PBEsol gives Mg₃HgSSe₃ (#6) a mean electron effective mass of 0.15 electron masses.
r2SCAN predicts that IrSbP (#14) (+0.8% biaxial strain parallel to (001)) (remark: doubtful) has a mean electron effective mass of 0.45 electron masses.
r2SCAN+D3(BJ) predicts that C16H6S6 (C2/c) (at 6 GPa) has a mean electron effective mass of 1.82 electron masses.
r2SCAN predicts that ZnO (zinc oxide) (#160) has a mean electron effective mass of 0.18 electron masses. Measurements on ZnO (wurtzite, P63mc) find an electron mass of 0.24 m_e.
PBEsol gives CaB₂O₄ (calcium metaborate) (#66) a mean electron effective mass of 1.14 electron masses.
HSE06+D3(BJ) gives C12H6Se6 (C2/c) a mean electron effective mass of 1.45 electron masses.
EV93 predicts that wurtzite cadmium selenide (#186) has a mean electron effective mass of 0.12 electron masses. Experiment gives it an electron mass of 0.13 m_e (at Γ).
PBEsol predicts that Cd₇ZnSeTe₇ (#160) has a mean electron effective mass of 0.05 electron masses.
MN12-SX gives BeCdHgTe₃ (#8) a mean electron effective mass of 0.12 electron masses.
rVV10 gives HfPt₂S₃Se₃ (#156) (remark: doubtful: the gap is so narrow that the bands may be inverted) a mean electron effective mass of 0.41 electron masses.
r2SCAN gives La2YCu3O6 (C2/m) (+3% biaxial strain in the (001) plane, other dimensions held) (remark: doubtful) a mean electron effective mass of 0.78 electron masses.
r2SCAN+rVV10 predicts that InAl₄BAs₆ (#8) has a mean electron effective mass of 0.15 electron masses.
HSE06 gives Rb₂CaSe₂O₈ (#166) (-2.25% biaxial strain parallel to (0001)) a mean electron effective mass of 0.48 electron masses.
PBEsol predicts that corundum-type indium oxide (#167) (-4.5% [11̄00] uniaxial strain) has a mean electron effective mass of 0.16 electron masses. Experiment gives unstrained In2O3 (Ia-3) an electron mass of 0.3 m_e (crystalline).
PBEsol predicts that LiAuF2 (R-3m) has a mean electron effective mass of 1.07 electron masses.
rVV10 predicts that C₁₆H₂₂O₈ (#2) (at 3 GPa) (remark: doubtful) has a mean electron effective mass of 6.40 electron masses.
GLLB-SC predicts that COSe (R3m) (remark: doubtful) has a mean electron effective mass of 2.74 electron masses.
r2SCAN predicts that Mg₄Sn₃GeAs₈ (#1) has a mean electron effective mass of 0.10 electron masses.
rVV10 gives InSnCrCl₆ (#143) (+1.5% [11̄00]/[112̄0] shear strain) (remark: doubtful) a mean electron effective mass of 1.71 electron masses.
vdW-DF-cx predicts that Se₃S₂ (#9) has a mean electron effective mass of 0.72 electron masses.
r2SCAN gives BaLaKS₃ (#63) (remark: doubtful: the cell's symmetry or starting geometry may have kept it from a lower structure) a mean electron effective mass of 0.80 electron masses.
HSE06+D3 gives C₂N₂Te (#64) a mean electron effective mass of 1.14 electron masses.
r2SCAN+rVV10+SOC gives PbAt₂ (#166) a mean electron effective mass of 0.12 electron masses.
r2SCAN gives SiGe₅N₈ (#6) (+1.8% [001]/[010] shear strain) a mean electron effective mass of 0.29 electron masses.